DFT results

Task: estimate the r2SCAN (VASP) result for Pb_Si at the (0001) double Shockley stacking fault (2SSF) of type (6,2) in SiC (No. 186) (4H polytype, Zhdanov symbol read towards the Si-terminated face, charge state q = 0).
Answer: Bader charge on Pb at the site closest to the fault plane 1.1 e, distance from Pb on the site closest to the fault plane to its nearest C neighbor 2.147 angstrom, distance of the Pb atom from its nominal position when occupying the site nearest the fault plane 0.00 angstrom, net atomic charge of Pb from Bader analysis, far from the fault 1.1 e, d_min(Pb–C) far from the fault 2.150 angstrom and distance of the Pb atom from its ideal site in the bulk-like region far from the fault 0.01 angstrom

Task: estimate the r2SCAN+rVV10 result for one Pb atom on suspended single-layer 1H-MoS2 with a pair of neighbouring V_S in the upper face (adsorbed from above).
Answer: QB(Pb) 0.56 e, Hirshfeld spin population of Pb, N↑ − N↓ 0.24 μ_B, total magnetisation 2 μ_B and closest Pb–Mo distance 3.04 angstrom